DFT results

With WC, we obtain for α-W2C in P-3m1 (+1.6% biaxial strain in the (0001) plane) a calculated band gap E_g of 0.0 eV. In the lab, unstrained W2C (hexagonal) shows a band gap of 0 eV (a metal, no gap).